Computed values

Within PET-OMat-S (machine-learned potential), Re3Si2Te6 (space group P-31c, trigonal) is found to have an E_form of 0.30 eV/atom.